Computed values

Formula & Space group & Case & Theory & Remark & Result \\
\hline
Ag2Zr(SeO3)2F2(131) surface & Cmce & top layer F, then SeO2, from the bulk band edges & DFT-r2SCAN & - & E_vac − E_CBM 3.7 eV \\
Ca4PtZn3 & Pmm2 & (001) surface, ending in Ca over Zn & DFT-r2SCAN & - & E_vac − EF 2.3 eV \\
Al5As3S3 & Pmm2 & S vacancy, site 2h at 0.5 0.34 0.27, in the growth that favours it most & r²SCAN with HSE06 band edges & - & formation energy (EF = Eg/2) 1.92 eV \\
In6MoO12 & R-3 & C at the O position (C_O), 18f (0.02, 0.18, 0.88), growth conditions giving the lowest defect formation energy & r²SCAN with HSE06 band edges & - & formation energy at the VBM for charge state +4 -8.66 eV; formation energy at the VBM for charge state +3 -5.82 eV; formation energy at the VBM for charge state +1 1.41 eV; formation energy at the VBM for charge state 0 4.29 eV; formation energy at the VBM for charge state -1 7.79 eV; formation energy at the VBM for charge state -2 9.95 eV \\
BaGeSi3O9 & P-6c2 & Ge-on-Si antisite (Ge_Si) & r²SCAN with HSE06 band edges & - & full width at half maximum of the emission band at 300 K for hole capture at charge -2 0.83 eV \\
wurtzite gallium nitride & - & Be at the Ga position adjacent to Li at the Ga position (Be_Ga–Li_Ga) & DFT-r2SCAN & - & minimum energy found with respect to the nearest pair for charge -3 and defect–defect distance 4.5 Å -0.31 eV \\
O1-NiO2 & P-3m1 & interstitial H & r²SCAN+rVV10 with HSE06 band edges & further charges may be stable & no. of unpaired e⁻ (charge +1) 0.00; no. of unpaired e⁻ (charge 0) 1 \\
TiNbFe4 & F-43m & (100) surface, ending in half a plane of Ti over 2 Fe & DFT-r2SCAN & - & isotropic part of the surface stress tensor (positive for tension) 1.5 N/m \\
bytízite (Cu3SbSe3) & - & missing Sb atom (v_Sb) & DFT-HSE06 & further charges may be stable & (−2/−3) charge transition level above the VBM 0.94 eV; (−2/−3) charge transition level below the CBM 0.38 eV \\
LiTbSe2(10-17) surface & R-3m & top layer a half layer of Li, then Se, from the bulk band edges & DFT-r2SCAN & 4f levels left out & ionisation energy 5.2 eV \\
InSb2S4Cl & C2/m & Mg at the In position (Mg_In), defect formation energy minimized over growth conditions & r²SCAN+rVV10 with HSE06 band edges & - & formation energy (EF = Eg/2) 0.63 eV \\
Ca3Al2Si3O12 & Ia-3d & Li on Ca's site & DFT-HSE06 & further charges may be stable & (0/−1) charge transition level above the VBM 0.97 eV; (0/−1) charge transition level below the CBM 6.10 eV \\